Simulation summary

Within rev-vdW-DF2, CaNiAsN (#129) is found to have a density of states within about 0.4 eV of the Fermi level of 0.380 states/eV per atom.
Within DFT-HSE06, MgIrZn2O6 (#146) (remark: doubtful: the run may have ended in a false, metastable or unconverged electronic or spin state) is found to have a density of states within about 0.4 eV of the Fermi level of 0.407 states/eV per atom.
Pb at the Ga position in Mo3GaSe3 (#176) (1 in 4) was studied in vdW-DF3-opt2 (remark: doubtful: it includes the strain energy of another functional's geometry), where its substitution energy equals 0.35 eV.
Within DFT-r2SCAN, neutral Sr on the Ba site in Ba2SrV2O8 (#166) (26-atom cell, from the pure elements) is found to have a formation energy of 0.16 eV.